First-principles data

| compound | symmetry | functional | R(450 nm) [%] | R(550 nm) [%] | R(633 nm) [%] | R(650 nm) [%] |
|---|---|---|---|---|---|---|
| Ir₂RhMg | #74 | r2SCAN | 68 | 73 | 75 | 75 |
| AlAuNiNb | #99 | r2SCAN | 45 | 52 | 49 | 47 |
| Y4Pt5Zn | C2/m | r2SCAN | 50 | 46 | 48 | 50 |
| Al₃CuLa | #107 | r2SCAN | 56 | 58 | 58 | 59 |
| Pd5In2Sn | I4/mmm | r2SCAN | 42 | 47 | 58 | 61 |
| PtPdSc | #194 | r2SCAN | 46 | 44 | 47 | 48 |
| Zr2AgGa2 | C2/m | r2SCAN | 43 | 46 | 49 | 50 |
| Sn₅PtSe₄ | #139 | r2SCAN+rVV10 | 59 | 63 | 63 | 63 |
| La5Cu4As4O4Cl2 | I4/mmm | r2SCAN | 34 | 44 | 40 | 39 |
| Ga₃Zn₆Ag₂ | #2 | r2SCAN | 78 | 79 | 80 | 81 |
| Al₇Au₃Sm | #167 | r2SCAN | 57 | 58 | 59 | 59 |
| IrBa₃Cl₂ | #12 | r2SCAN+rVV10 | 36 | 29 | 26 | 25 |
| Ga₃Zn₈Ba₃ | #12 | r2SCAN | 60 | 58 | 56 | 57 |
| FePS | #31 | r2SCAN | 47 | 44 | 41 | 42 |
| D03 CoFe₃ | - | r2SCAN | 54 | 56 | 57 | 57 |
| HfBi₂F₁₁ | #72 | r2SCAN | 4 | 3 | 5 | 7 |
| IrRuNiV | #47 | r2SCAN | 68 | 72 | 72 | 72 |
| RhMgAs | #189 | r2SCAN | 39 | 40 | 53 | 54 |
| PtPd₄Mo | #10 | r2SCAN | 69 | 72 | 72 | 72 |
| Ti₂CTe | #160 | r2SCAN | 42 | 45 | 46 | 47 |
| Ni9GaAs2 | P4/mmm | r2SCAN | 55 | 67 | 72 | 72 |
| Ni₃SrSi₂ | #194 | r2SCAN | 38 | 50 | 59 | 61 |
| tungsten semicarbide | #58 | r2SCAN | 51 | 54 | 60 | 60 |
| Al₃AuY₄ | #123 | r2SCAN | 55 | 59 | 60 | 60 |